First-principles data

orthorhombic Nb5Ag (Cmmm) (-1.5% uniaxial strain along [100]) was studied in MACE-MPA-0 (machine-learned potential), where its volume equals 18.0 Å³/atom.
trigonal K3ClBr2 (P-3m1) (at 1.5 GPa) was studied in r2SCAN, where its volume equals 31.9 Å³/atom.
tetragonal ZrHfMo (I4mm) was studied in r2SCAN, where its volume equals 20.1 Å³/atom.
Zn2Ga3ScO8 (R-3m) was studied in SevenNet-0 (machine-learned potential), where its volume equals 11.2 Å³/atom.
tetragonal ordered Cs0.5Rb1.5Se (P-4m2) was studied in r2SCAN, where its volume equals 45.3 Å³/atom.
Within r2SCAN, Cd4SnSe5 (I4/mmm) (-2% uniaxial strain along [110]) is found to have a volume of 23.5 Å³/atom.
Within PBEsol, orthorhombic Hf2TiN (Immm) is found to have a volume of 15.9 Å³/atom.
Within PBEsol, InGa3PSbAs2 (Pmm2) is found to have a volume of 24.7 Å³/atom.
orthorhombic ordered Ge0.5Si0.5O2 (Cmmm) (-0.8% biaxial strain in the (010) plane) was studied in WC, where its volume equals 8.6 Å³/atom.
Within r²SCAN+D4, orthorhombic B4Se4Cl3F (Amm2) is found to have a volume of 23.9 Å³/atom.
Within vdW-DF3-opt2, tetragonal TiIrRhAl (I-4m2) is found to have a volume of 14.2 Å³/atom.
Within PBEsol, rhombohedral KNbCl6 (R-3) (at 8 GPa) is found to have a volume of 20.5 Å³/atom.
Within PET-OMat-S (machine-learned potential), orthorhombic LaYMgAl (Imm2) is found to have a volume of 26.9 Å³/atom.
Within PBEsol, MgPbCdZnTe4 (P2/m) is found to have a volume of 27.5 Å³/atom.
orthorhombic TaVGa (Imma) was studied in r2SCAN, where its volume equals 15.1 Å³/atom.
Within SevenNet-l3i5 (machine-learned potential), rhombohedral CsRbSn2O3 (R-3m) (at 4.5 GPa) is found to have a volume of 22.5 Å³/atom.